At the optB88-vdW level, MgYPt₂P₂ [P6₃/mmc] shows a DOS within ~0.4 eV of E_F of 0.363 states/eV per atom.

At the HSE06 level, neutral interstitial Xe in CsCl-type YbIn (32-atom supercell, referenced to the pure elements) (remark: doubtful: it includes the strain energy of another functional's geometry) shows a ΔE_f of 7.34 eV.